Simulation summary

Calculations on rhombohedral CdSrICl3 in R3m, no. 160 with PET-OMat-S (machine-learned potential) (remark: doubtful: it relaxed to a cell whose proportions differ from the given one's by over 8%) yield a ΔHf of -1.69 eV/atom.

With hybrid DFT (HSE06), we obtain for ZrCuGaAl in Pmmm a ΔHf of -0.49 eV/atom.

With DFT-PBEsol, we obtain for rhombohedral In3Al4P7 in R3m, no. 160 a ΔHf of -0.40 eV/atom.

Calculations on orthorhombic W2Ru3Ag3 in Amm2, no. 38 with optB86b-vdW yield a ΔHf of 0.43 eV/atom.

With hybrid DFT (HSE06), we obtain for orthorhombic MoWO5 in Amm2, no. 38 (remark: doubtful: it includes the strain energy of another functional's geometry) a ΔHf of -1.90 eV/atom.

Calculations on rhombohedral Ba3La4O9 in R3, no. 146 with DFT-PBEsol yield a ΔHf of -3.10 eV/atom.

Calculations on monoclinic Cu2ZnGeSe3Te in Cm, no. 8 with optB86b-vdW (remark: doubtful: it includes the strain energy of another functional's geometry) yield a ΔHf of -0.27 eV/atom.

Calculations on GaB3PAs3 in Cm with vdW-DF3-opt1 (remark: doubtful: it includes the strain energy of another functional's geometry) yield a ΔHf of -0.03 eV/atom.

Calculations on TaRhNi2 in I4/mmm with MACE-MPA-0 (machine-learned potential) yield a ΔHf of -0.40 eV/atom.

With PET-MAD-S 1.6 (machine-learned potential), we obtain for tetragonal MgCdSi2P4 in I-4, no. 82 a ΔHf of -0.40 eV/atom.

Calculations on tetragonal AgCuAl4 in P4/mmm, no. 123 with r2SCAN+D3(BJ) yield a ΔHf of -0.08 eV/atom.

With optB86b-vdW, we obtain for ScZn2Ga in P4/mmm a ΔHf of -0.40 eV/atom.